DFT results

GaPt2Sr (space group R-3m) by r2SCAN => CIE 1976 lightness 80, redness (a*) 1, CIE 1976 b* coordinate 7, chroma (C*_ab) 7
As2GePd8 (space group C2/m) by r2SCAN => bare Drude plasma energy 4.29 eV, smallest principal Drude plasma energy ħω_p 3.48 eV, −ε′/ε″ (633 nm) 0.19, solar absorptance of an opaque sample 41 %, fraction of daylight transmitted by a 10-nm-thick film 27 %, width of the photon-energy range with hyperbolic dispersion 0.00 eV
Ge2Pt3Sr (space group P6/mmm) by r2SCAN => Sr 4d partial density of states at the Fermi level per eV per Sr atom 0.46, Pt 5d partial density of states at the Fermi level per eV per Pt atom 0.61, Ge 4s partial density of states at the Fermi level per eV per Ge atom 0.096, Ge 4p partial density of states at the Fermi level per eV per Ge atom 0.49
AcLaMgO4 (space group Cmcm) by r2SCAN => electron effective mass along a 0.49 mₑ, c-axis electron effective mass 0.49 mₑ, effective mass of electrons along the crystallographic b axis 0.76 mₑ
Rb3H2(BH4) (space group Cmc21) by r2SCAN shifted to the HSE06 gap => RI at 589 nm (along a) 1.58, b-axis refractive index at 589 nm 1.59, c-axis refractive index at 589 nm 1.59
AgAl4Pd3Y2 (space group P-4m2) by r2SCAN => number of electrons in occupied 3p states per Al atom 2.3, occupied Al 3p band center relative to the Fermi level -2.80 eV
SrCaNF (space group R3m) by r2SCAN+SOC => spin-orbit-induced spin splitting in the valence band 1 meV, conduction-band spin splitting 0.00 meV, CB spin-splitting coefficient α 0.06 eV Å
CuHO5SrV (space group P2_12_12_1) by r2SCAN+U => electric field gradient V_zz at Sr 4.02 ×10²¹ V/m², quadrupole asymmetry parameter for strontium 0.25, absolute value of the nuclear quadrupole coupling constant of strontium 29.7 MHz, highest zero-field quadrupole resonance frequency of the Sr nuclei 4.92 MHz, electric field gradient V_zz at Cu -15.4 ×10²¹ V/m², quadrupole asymmetry parameter for copper 0.51
Ga3Ge2Sr3 (space group Cmcm) by r2SCAN => cell volume per atom 26.3 Å^3/atom
6H-CsF3Ni by r2SCAN+U shifted to the HSE06 gap => refractive index for 589 nm light polarised normal to the c axis 1.61, c-axis refractive index at 589 nm 1.62
BaCeN2 (space group P63/mmc) by r2SCAN => shear modulus of elasticity 43.6 GPa, elastic modulus 116 GPa, Poisson coefficient 0.33, mass per unit volume 6.88 g cm⁻³, bulk modulus 113 GPa, universal elastic anisotropy (A_U) 0.53
EuF6Si (space group R-3m) by r2SCAN => cell volume per atom 11.7 Å^3/atom